Computed values

Formula  Symmetry  Theory  Result
Ca-Ru-Al compound Ca2RuAl3  R-3m, rhombohedral  r2SCAN  interband ε2 (3 eV) 9.8; interband ε2 (5 eV) 7.1
Ni7Sb3  C2/m  r2SCAN  interband ε2 (3 eV) 10; interband ε2 (5 eV) 12
ScNi2Cu3  P6/mmm  r2SCAN  interband ε2 (0.5 eV) 138; interband ε2 (0.75 eV) 46; interband ε2 (1 eV) 28; interband ε2 (1.25 eV) 25; interband ε2 (1.5 eV) 20; interband ε2 (2 eV) 18
Ba2PdO4  I4/mmm  r2SCAN  interband ε2 (3 eV) 2.5; interband ε2 (5 eV) 2.0
ErV2Al20  Fd-3m  r2SCAN  interband ε2 (3 eV) 21; interband ε2 (5 eV) 7.6
Mo-Mn-Ir compound MoMnIr6  P4/mmm, tetragonal  r2SCAN  interband ε2 (0.5 eV) 94; interband ε2 (0.75 eV) 63; interband ε2 (1 eV) 54; interband ε2 (1.25 eV) 50; interband ε2 (1.5 eV) 52; interband ε2 (2 eV) 50
Sc-Rh-Ga compound ScRhGa  Pnma, orthorhombic  r2SCAN  interband ε2 (0.5 eV) 44; interband ε2 (0.75 eV) 38; interband ε2 (1 eV) 27; interband ε2 (1.25 eV) 25; interband ε2 (1.5 eV) 25; interband ε2 (2 eV) 18
Ba4Bi3FeO12  Im-3m  r2SCAN+U  interband ε2 (3 eV) 4.0; interband ε2 (5 eV) 1.8
La-Au-Sn compound La5AuSn2  Pbam, orthorhombic  r2SCAN  interband ε2 (0.5 eV) 62; interband ε2 (0.75 eV) 47; interband ε2 (1 eV) 30; interband ε2 (1.25 eV) 28; interband ε2 (1.5 eV) 23; interband ε2 (2 eV) 16
As1 B2 Nb5  I4/mcm, tetragonal  r2SCAN  interband ε2 (3 eV) 16; interband ε2 (5 eV) 13
Ca-La-Co compound CaLa3Co  Pm-3m, cubic  r2SCAN  interband ε2 (0.5 eV) 85; interband ε2 (0.75 eV) 66; interband ε2 (1 eV) 33; interband ε2 (1.25 eV) 20; interband ε2 (1.5 eV) 19; interband ε2 (2 eV) 17
La2 P1 S1  P4/mmm, tetragonal  r2SCAN+rVV10  interband ε2 (3 eV) 5.0; interband ε2 (5 eV) 5.7
ordered BaIn0.5Ga2Al1.5  P-4m2, tetragonal  r2SCAN  interband ε2 (3 eV) 18; interband ε2 (5 eV) 4.6
Ta-V-Mn compound TaVMn2  P4/mmm, tetragonal  r2SCAN  interband ε2 (3 eV) 34; interband ε2 (5 eV) 15
titanium niobium phosphide (Ti2NbP)  Pnma, orthorhombic  r2SCAN  interband ε2 (3 eV) 17; interband ε2 (5 eV) 9.1
Sc-Sn compound Sc3Sn7  Cmmm, orthorhombic  r2SCAN  interband ε2 (0.5 eV) 97; interband ε2 (0.75 eV) 69; interband ε2 (1 eV) 59; interband ε2 (1.25 eV) 50; interband ε2 (1.5 eV) 42; interband ε2 (2 eV) 28
YSc3Al8  P3m1  r2SCAN  interband ε2 (3 eV) 19; interband ε2 (5 eV) 8.8
Pd-Ag-Au compound PdAgAu4  C2/m, monoclinic  r2SCAN  interband ε2 (0.5 eV) 55; interband ε2 (0.75 eV) 25; interband ε2 (1 eV) 11; interband ε2 (1.25 eV) 9.2; interband ε2 (1.5 eV) 10; interband ε2 (2 eV) 11
ordered SrAu2Ga1.5Al0.5  P-4m2, tetragonal  r2SCAN  interband ε2 (0.5 eV) 81; interband ε2 (0.75 eV) 45; interband ε2 (1 eV) 29; interband ε2 (1.25 eV) 24; interband ε2 (1.5 eV) 24; interband ε2 (2 eV) 22
YCoRuB2  I-4m2  r2SCAN  interband ε2 (0.5 eV) 85; interband ε2 (0.75 eV) 37; interband ε2 (1 eV) 17; interband ε2 (1.25 eV) 18; interband ε2 (1.5 eV) 19; interband ε2 (2 eV) 13
SrCoSn3  I4mm  r2SCAN  interband ε2 (0.5 eV) 37; interband ε2 (0.75 eV) 31; interband ε2 (1 eV) 51; interband ε2 (1.25 eV) 29; interband ε2 (1.5 eV) 29; interband ε2 (2 eV) 21
gold indium germanide (Au7InGe2)  I4/mmm, tetragonal  r2SCAN  interband ε2 (3 eV) 9.1; interband ε2 (5 eV) 5.1
palladium zinc boride (Pd3ZnB)  Cmmm, orthorhombic  r2SCAN  interband ε2 (3 eV) 11; interband ε2 (5 eV) 6.7
Zr-Pt-Zn compound ZrPt2Zn  Pmmn, orthorhombic  r2SCAN  interband ε2 (3 eV) 16; interband ε2 (5 eV) 11